First-principles data

CaWS4 [I4_1/a] | GGA-PBEsol | electron effective mass 0.87 mₑ
NaRbTa2S4 [P-3m1] | HSE | calculated direct band gap 1.685 eV